RPBE + dilute-defect thermodynamics with r2SCAN vibrations predicts that a vacant silicon site (Va_Si) in NbSi2 (niobium disilicide) (space group P6_222) (remark: the same calculation in r2SCAN missed its lab check on diffusion in compounds) has a log10 of the equilibrium concentration per lattice site at 400 °C (stoichiometric crystal) of -15.7, a log10 of the equilibrium concentration per lattice site at 400 °C (0.2 at.% excess Nb) of -9.1 and a log10 of the equilibrium concentration per lattice site at 400 °C (0.2 at.% excess Si) of -22.0.
DFT (r2SCAN) predicts that Gd-doped wurtzite Ga0.75Sc0.25N with Gd on 12.5% of cation sites (stress-free, one quasi-random Ga30Sc12Gd6N48 cell, single domain) (remark: not checked against measurements) has a piezoelectric constant e33 of 2.00 C/m², a piezoelectric constant e31 of -0.58 C/m², a piezoelectric constant e15 of -0.24 C/m² and a piezoelectric constant e31,f of a clamped film of -1.72 C/m².
DFT (r2SCAN) gives the Al vacancy on Al/Pt-terminated fluorite PtAl2(110) (ideal cut) (remark: this method missed its lab check on pure metals' adatoms; this ideal face wouldn't be stable in equilibrium) a migration barrier (along [-110]) of 0.86 eV, an activation energy of diffusion, formation plus migration (along [-110], stoichiometric crystal at 300 °C) of 1.91 eV, a migration barrier (across [-110]) of 0.78 eV and an activation energy of diffusion, formation plus migration (across [-110], stoichiometric crystal at 300 °C) of 1.83 eV.
transition-state theory on optB88-vdW//r2SCAN+rVV10 predicts that the reaction O-[C3H9Si]* + Ru(EtCp)2 → O-Ru(EtCp)* + [C3H9Si]EtCp (Ru(EtCp)2 = bis(ethylcyclopentadienyl)ruthenium) at a full inhibitor layer of (diethylamino)trimethylsilane (bound by SiMe3(NEt2) + H* → SiC3H9* + C4H11N; 2.8 per nm²), less one molecule per cell, on amorphous SiO2 with 4.1 OH per nm² (1.45 nm² cell, gas at 10 Pa) (remark: not checked against measurements; a higher saddle may lie on the way; from a constrained structure, not a true saddle; one patch of a glass that a learned potential made; the slab has a lower form; with estimated vibrations) has a log10 of the rate constant of the reaction from the adsorbed state in s⁻¹ (250 °C) of -26.7.
hybrid DFT (HSE06) predicts that interstitial O next to interstitial O in HfZrO4 (space group Pc) (an ordered alloy, in its lowest form at each charge) (remark: not checked against measurements) has a change in formation energy at a hydrostatic volume change of -1.5% (charge +2, Fermi level at the valence band top) of 361 meV, a change in formation energy at a hydrostatic volume change of +1.5% (charge +2, Fermi level at the valence band top) of -358 meV, a change in formation energy at -2% biaxial strain in the (001) plane (charge +2, Fermi level at the valence band top) of 570 meV, a change in formation energy at +2% biaxial strain in the (001) plane (charge +2, Fermi level at the valence band top) of -549 meV, a change in formation energy at -1% strain under uniaxial stress along [100] (charge +2, Fermi level at the valence band top) of 136 meV and a change in formation energy at +1% strain under uniaxial stress along [100] (charge +2, Fermi level at the valence band top) of -128 meV.
DD-PBE0 on HSE06 geometries gives Mg on Sn's site in rutile SnO2 (space group P42/mnm) (charge +1, spin 3/2, about Cs symmetry, nucleus: Sn with 6 O at 2.02 to 2.08 Å, 4.26 Å from the atom with the most spin, mean of 2 alike) (remark: a lower, rearranged state exists; the ground state is unsure; the isotropic part lacks core polarization) an isotropic ¹¹⁹Sn hyperfine coupling a of 7.58 MHz and an axial ¹¹⁹Sn hyperfine coupling b (A∥ = a + 2b) of -0.15 MHz.
PBE0-D3(BJ)//ωB97X-D3(BJ) predicts that the gas-phase dissociation SiHFClBr → SiFClBr + H (remark: not checked against measurements) has a bond dissociation energy at 0 K of 3.73 eV.
r2SCAN+rVV10//rev-vdW-DF2 predicts that Al(acac)Cl adsorbed on Al/Sc-terminated Al3Sc(111) (acac: acetylacetonate) (remark: the same calculation in rev-vdW-DF2 missed its lab check; some starts fell apart, so it may be short-lived) has a formation energy (against Al(s), CH4(g), H2O(g), HCl(g) and H2(g)) of 1.68 eV.